DFT results

When Na8Tl2Cl3F5Br2 [Pm, monoclinic] is calculated with BLYP (remark: doubtful: it includes the strain energy of another functional's geometry), the energy of mixing from Na4TlCl4Br and Na4TlF4Br in the R-3m structure is 27.11 meV/atom.